Calculated properties

Task: estimate the r2SCAN+rVV10 result for a single Cu adatom on Cu(111) with Bi in a quarter of its top layer (remark: the added element's arrangement is assumed).
Answer: nearest Cu neighbor distance in the transition-state geometry of the most favorable hop 2.25 Å, height above the topmost atom of the clean surface at the saddle point of the lowest-barrier hop 1.02 Å, Bader partial charge at the lowest-barrier hop's transition state 0.07 e and abs(ms) of the adatom from Hirshfeld partitioning, saddle point of the lowest-barrier hop 0.00 Bohr magnetons